First-principles data

When EuInCl3 (Cmcm) is calculated with r2SCAN+rVV10, the rigidity modulus is 9 GPa and the Young's modulus E is 24 GPa.
When Cu₃Cr₂IrO₆ (C2/m, #12) is calculated with r2SCAN, the rigidity modulus is 51 GPa and the Young's modulus E is 139 GPa.
When Mg₃Be₄P₄H₂ (R3̄m, #166) is calculated with r2SCAN, the rigidity modulus is 59 GPa and the Young's modulus E is 144 GPa.
We ran r2SCAN+D4 on discandium carbide (R3̄m, #166) and found that its rigidity modulus is 50 GPa and its Young's modulus E is 126 GPa.
We ran r2SCAN on WNiPt (Ama2, #40) and found that its rigidity modulus is 102 GPa and its Young's modulus E is 274 GPa.
When NiPt₂Al₃ (P3̄m1, #164) is calculated with r2SCAN, the rigidity modulus is 46 GPa and the Young's modulus E is 126 GPa.
When Ca₃SiO (Pm3̄m, #221) is calculated with r2SCAN+rVV10, the rigidity modulus is 57 GPa and the Young's modulus E is 134 GPa.
When V₂SiS₄ (Pnma, #62) is calculated with r2SCAN+rVV10, the rigidity modulus is 43 GPa and the Young's modulus E is 109 GPa.
We ran r2SCAN+rVV10 on VO2F (P212121) and found that its rigidity modulus is 51 GPa and its Young's modulus E is 111 GPa.
We ran r2SCAN on BaRuO4 (Pna21) and found that its rigidity modulus is 19 GPa and its Young's modulus E is 50 GPa.
When NbRuSi₂ (Pbam, #55) is calculated with r2SCAN, the rigidity modulus is 109 GPa and the Young's modulus E is 280 GPa.
When Ag₃VSe₄ (P4̄3m, #215) is calculated with r2SCAN+rVV10, the rigidity modulus is 8 GPa and the Young's modulus E is 21 GPa.
When EuZn₇V₁₆O₄₈ (C2/m, #12) is calculated with r2SCAN, the rigidity modulus is 39 GPa and the Young's modulus E is 98 GPa.
We ran r2SCAN on Al₃RuO₆ (R3, #146) and found that its rigidity modulus is 64 GPa and its Young's modulus E is 176 GPa.
When actinium iodide (P2₁/m, #11) is calculated with r2SCAN+rVV10, the rigidity modulus is 8 GPa and the Young's modulus E is 18 GPa.
When CaAu4ZnIn (I-4m2) is calculated with r2SCAN, the rigidity modulus is 22 GPa and the Young's modulus E is 62 GPa.